| compound | case | method | remark | uncorrected oxygen incorporation energy at the stoichiometric interface with respect to O2 at 0 K [eV per O added] |
|---|---|---|---|---|
| short-circuited Ir(111)/Hf0.5Zr0.5O2(111)/Ir(111) capacitor with the film in the ferroelectric Pca2_1 phase | 6 cation planes thick, ordered alloy, fcc Ir strained to fit the film, abrupt single-domain model, polarization counted from cubic fluorite, with 1 O added for each outermost cation at its top interface, polarized toward the top interface | LDA on r2SCAN+rVV10 geometries | not checked against measurements; includes any change in the interface's reconstruction | -2.17 |